DFT results

| crystal | space group | method | result |
|---|---|---|---|
| C15H10MnO7 | C2/c, #15 | r2SCAN+rVV10 | V_zz at the Mn nucleus -1.66 ×10²¹ V/m²; quadrupole asymmetry parameter for manganese 0.58; Mn NQCC (absolute value) 13.2 MHz; highest-frequency Mn NQR line 3.75 MHz |
| U2V2O11 | P21/c | DFT-r2SCAN | V_zz at the U nucleus 86.9 ×10²¹ V/m²; quadrupole asymmetry parameter for uranium 0.27; V_zz at the V nucleus 4.00 ×10²¹ V/m²; quadrupole asymmetry parameter for vanadium 0.76; V NQCC (absolute value) 5.03 MHz; highest-frequency V NQR line 1.01 MHz |